First-principles data

Calculations on La2Bi in I4/mmm with r²SCAN (remark: without LO-TO splitting) yield a highest zone-center phonon frequency of 113 cm-1. With PET-MAD-S 1.6 (machine-learned potential), we obtain for Li<sub>3</sub>H<sub>2</sub>F in No. 164 (remark: without LO-TO splitting) a highest zone-center phonon frequency of 1115 cm-1. With r2SCAN+D3(BJ)-ATM, we obtain for YAgSSe in No. 35 (uniaxial strain ∥ [010]: +1.5%) (remark: without LO-TO splitting) a highest zone-center phonon frequency of 306 cm-1. Calculations on Rb<sub>2</sub>ZrCl<sub>2</sub>I<sub>4</sub> in No. 12 with r²SCAN (remark: without LO-TO splitting) yield a highest zone-center phonon frequency of 307 cm-1. With HSE, we obtain for Cu2ZnBr4 in P-42m (at 1.5 GPa) (remark: without LO-TO splitting) a highest zone-center phonon frequency of 213 cm-1. With GGA-PBEsol, we obtain for CaAuAs in No. 186 (lattice parameters set to CaAuSb values) (remark: without LO-TO splitting) a highest zone-center phonon frequency of 204 cm-1. Calculations on MgCuIn in No. 216 with r²SCAN (remark: without LO-TO splitting) yield a highest zone-center phonon frequency of 224 cm-1. With GGA-PBEsol, we obtain for ordered Hf<sub>0.5</sub>Zr<sub>0.5</sub>O<sub>2</sub> in No. 65 (ε<sub>biax</sub> = +1.5% in the (100) plane) (remark: without LO-TO splitting) a highest zone-center phonon frequency of 759 cm-1. With GGA-PBEsol, we obtain for TaTiSi in No. 189 (remark: without LO-TO splitting) a highest zone-center phonon frequency of 498 cm-1. Calculations on AuRhO2 in P63/mmc with r²SCAN (remark: without LO-TO splitting) yield a highest zone-center phonon frequency of 645 cm-1. With HSE, we obtain for Zn<sub>3</sub>PdAg in No. 15 (remark: without LO-TO splitting) a highest zone-center phonon frequency of 199 cm-1. Calculations on Sn<sub>8</sub>SSe<sub>3</sub>Te<sub>4</sub> in No. 166 with PET-MAD-S 1.6 (machine-learned potential) (remark: without LO-TO splitting) yield a highest zone-center phonon frequency of 132 cm-1.